Calculated properties

Compound, Symmetry, Case, Theory, Result
orthorhombic Ga3In2PAs4, "Imm2, no. 44", -, HSE, a-axis lattice constant 4.096 Å; lattice parameter b 20.53 Å; cell length c 5.827 Å; ρ 5.217 g/cm^3; average nearest-neighbor distance 2.471 Å; shortest interatomic distance 2.420 Å
MAX-phase GaV2C, -, "Li dopant on a Ga site (Li_Ga), 1 of 8 replaced", r²SCAN, a-axis lattice constant 2.912 Å; cell length c 12.87 Å; mean distance between the dopant and its 12 nearest neighbours 2.822 Å; relative change in volume per atom 0.314 %